Simulation summary

Compound & System & Method & Wiberg bond index (WBI) for the Ga-As bond to the departing group & q$_{IAO}$(central Ga) [e] & Intrinsic atomic orbital (IAO) charge of the departing arsenic [e] \\
\hline
the first transition state in the aqueous cleavage of the Ga-As bond of Ga(OH)2(H2O)-AsH2 (a cluster model of GaAs) by HCl & 3 further explicit waters, etchant at 1 mol/L, its parts already together, direct path with no adduct; at this point: H transfer & ωB97M-V/SMD//B3LYP-D4 & 0.84 & 1.14 & 0.00 \\